Crystal, Space group, Functional, Remark, Result
PtSTe/platinum disulfide bilayer, -, r²SCAN+rVV10 with HSE06 band edges, this method failed a lab check: barrier for holes, hole barrier from the lower sheet into the upper -1.65 eV
Mo0.75W0.25Te2/molybdenum disulfide bilayer, -, r²SCAN+rVV10 with HSE06 band edges, this method failed a lab check: barrier for holes, hole barrier from the lower sheet into the upper -1.18 eV
Sc2O, "Fd-3m, cubic", r2SCAN meta-GGA, -, density 3.78 g/cm³; energy above competing phases 83 meV/atom; cohesive energy 5.69 eV/atom; states at Fermi level 0.55 per eV per atom
cubic titanium nitride (100) on top of tetragonal zinc phosphide (001), -, r²SCAN+rVV10, this method failed a lab check: work of separation, work of separation 0.688 J/m²